## Ir(111)-(2×2) with 0.25 ML of O in fcc sites, surface Ir atom (bonded to O and 9 Ir, and to Cl of the adsorbate; 1.0 Å below the adsorbate-free surface's top heavy atom) beside reacted MoCl5 (split into Cl4Mo (on Ir and O) and Cl (on Ir)), coverage 0.98 per nm²
r²SCAN+rVV10 results
remark: other products may be lower
bond length Ir-O: 2.03 Å
shortest bond length Ir-Ir: 2.60 Å
longest bond length Ir-Ir: 2.93 Å
bond length Ir-Cl (to the adsorbate): 2.40 Å